- MoPt$_{3}$Ni$_{3}$ (P6$_{3}$/m): EAM (force field) bulk modulus B$_{0}$ 184 GPa
- (001)-oriented AuAsTe surface (C2/m), 6.6 Å thick: DFT-LDA theoretical lowest direct band-gap energy E$_{dir}$ 1.140 eV
- TiCu$_{2}$Ge (P4/mmm): HSE06 hybrid DFT DOS within ~0.4 eV of E$_{F}$ 0.312 states/eV per atom, Voigt–Reuss–Hill shear modulus 56.53 GPa, modulus of elasticity (Hill average) 148.2 GPa, C$_{11}$ 193.8 GPa, C$_{12}$ 150.4 GPa, C$_{13}$ 88.42 GPa
- Hf2Ni4ZnAl (P-3m1), (10-10) surface, 10.5 Å film: DFT (PBEsol) WF 3.92 eV
- (100)-oriented Pd$_{5}$Au$_{7}$ surface (C2/m), 12.8 Å thick: DFT (PBEsol) surface energy σ 1.52 J/m^2
- (010)-oriented FeBi$_{2}$SnO$_{6}$ surface (P2$_{1}$/c), 9.0 Å thick: PBEsol+U maximum atom-resolved spin moment 3.643 μB
- CaAg$_{6}$In$_{6}$ (C2/m), neutral In-site vacancy (V$_{In}$) (site 2 of 3), 26-atom supercell: HSE06 hybrid DFT DOS within ~0.4 eV of E$_{F}$ 0.311 states/eV per atom
- (11-20)-oriented ordered Cd$_{0.5}$Hg$_{0.5}$S surface (P3m1), 10.4 Å thick: HSE12s valence band maximum below the vacuum level 6.38 eV
- Hf$_{2}$Ir$_{5}$Pt (Pbam): r2SCAN meta-GGA a 5.576 Å, b lattice parameter 11.16 Å, unit cell dimension c 3.960 Å
- La$_{2}$ZnVO$_{6}$ (R-3): HSE12 net spin moment 0.10 Bohr magnetons per atom
- (100)-oriented CaCoPdGe$_{2}$ surface (I-4m2), 4.1 Å thick: DFT (PBEsol) surface energy σ 1.28 J/m^2
- ordered Ta$_{0.875}$Nb$_{0.125}$N (C2), C-on-N substitution (C$_{N}$) (site 4 of 4), 1 out of 24: SG4 theoretical energy gap between occupied and unoccupied states 0.000 eV
- (110)-oriented Heusler ZrPd$_{2}$In surface, 9.2 Å thick: DFT-LDA theoretical VBM–CBM gap 0.00 eV [measured: bulk ZrPd2In (Heusler, Fm-3m): band gap = 0 eV (a metal, no gap)]
- PdBiSe (P3m1), neutral N interstitial (N$_{i}$), 27-atom cell, chemical potentials of the pure elements: DFT (PBEsol) E$_{form}$ 1.63 eV
- bcc Nb, Fe at a substitutional site (Fe$_{Nb}$), 1 out of 32: HSE06 hybrid DFT DOS within ~0.4 eV of E$_{F}$ 1.104 states/eV per atom
- Hf$_{2}$Pd$_{3}$In (P-3m1): r2SCAN meta-GGA a 4.646 Å, unit cell dimension c 11.49 Å, density 12.23 g/cc, avg. NN distance r$_{NN}$ 2.787 Å, minimum distance between any two atoms 2.763 Å
- Ni$_{2}$B (I4/mcm), Ge-on-Ni substitution (Ge$_{Ni}$), 1 out of 16: HSE12s DOS within ~0.4 eV of E$_{F}$ 0.292 states/eV per atom
- Hf$_{2}$ZrN (Cmmm): DFT (PBEsol) DOS within ~0.2 eV of E$_{F}$ 0.443 states/eV per atom, average Fermi velocity 4.078 10⁵ m/s, Voigt–Reuss–Hill shear modulus 71.70 GPa, modulus of elasticity (Hill average) 184.6 GPa, ν$_{H}$ 0.287, isotropic aggregate V$_{P}$ 4.638 km s⁻¹
- Y2Sc2CdIn11 (Cm), far pair: HSE06 hybrid DFT (remark: doubtful: it includes the strain energy of another functional's geometry) energy of the pair relative to the two isolated defects -0.105 eV
- LiSr$_{2}$CuO$_{4}$ (P4/mmm), neutral antisite Cu on the Li sublattice (Cu$_{Li}$), 32-atom cell, chemical potentials of the pure elements: SevenNet-l3i5 (machine-learned potential) E$_{form}$ 1.95 eV
- (11-20)-oriented KGeO$_{6}$I surface (P312), 5.0 Å thick: HSE06 hybrid DFT avg. NN distance r$_{NN}$ 1.854 Å, distance between the top and bottom atomic planes of the slab 4.437 Å, minimum distance between any two atoms 1.646 Å
- Np$_{4}$SO$_{3}$ (Pm-3m): DFT (PBEsol) isotropic aggregate V$_{P}$ 4.504 km s⁻¹, transverse wave speed c$_{T}$ in a polycrystalline solid 2.551 km s⁻¹, Debye temperature from elastic constants 340.5 K
- ordered Zr$_{0.5}$Ti$_{0.5}$Se$_{2}$ (P2/m), Ag-on-Zr substitution (Ag$_{Zr}$), 1 out of 4: vdW-DF3-opt1 DOS within ~0.4 eV of E$_{F}$ 0.365 states/eV per atom
- ordered Zr$_{0.5}$Ti$_{1.5}$CoNiGe$_{2}$ (Pm): r2SCAN meta-GGA formation enthalpy -0.64 eV atom⁻¹
- In2Te5(II) (C2/c), sheet, 3 layers: MS-PBEl CBM depth below vacuum 4.07 eV
- Cd2Zn4S3Se3 (P3m1), neutral Zn vacancy (site 4 of 4), 48-atom cell: HSE06 hybrid DFT (remark: doubtful: the moment doesn't fit the electron count, so bands are partly filled on this k-mesh) theoretical largest spacing between adjacent energy levels near the Fermi level 1.664 eV, theoretical energy gap between occupied and unoccupied states 0.000 eV, M$_{tot}$ per cell 1 μB, maximum atom-resolved spin moment 0.130 μB
- La$_{2}$PTe (R-3m), neutral P-site vacancy (V$_{P}$), 28-atom supercell: r2SCAN meta-GGA mean radial shift ⟨Δr⟩ of the defect's first neighbours (negative if inward) 0.102 Å, maximum host-atom displacement 0.106 Å
- (001)-oriented Rb$_{2}$SbF$_{5}$ surface (Cmcm), 10.2 Å thick: r²SCAN+D4 (remark: doubtful: it includes the strain energy of another functional's geometry) surface energy σ 0.33 J/m^2
- BeAg₂I₄ (I4̄2m): SevenNet-0 (machine-learned potential) Voigt–Reuss–Hill shear modulus 4.72 GPa, modulus of elasticity (Hill average) 12.32 GPa, C$_{11}$ 13.31 GPa, C$_{12}$ 6.13 GPa, C$_{13}$ 10.76 GPa, C$_{33}$ 20.27 GPa
- InGa2BAs4 (R3m), Hg substituting for In, 1 in 4: r2SCAN meta-GGA DOS within ~0.4 eV of E$_{F}$ 0.089 states/eV per atom
- Y6ScGaN8 (P2/m), neutral N interstitial, 32-atom cell: HSE06 hybrid DFT theoretical largest spacing between adjacent energy levels near the Fermi level 0.208 eV, theoretical energy gap between occupied and unoccupied states 0.000 eV
- NaPt$_{3}$O$_{4}$ (Pm-3n), P-on-O substitution (P$_{O}$), 1 out of 16: MS-PBEl DOS within ~0.4 eV of E$_{F}$ 0.240 states/eV per atom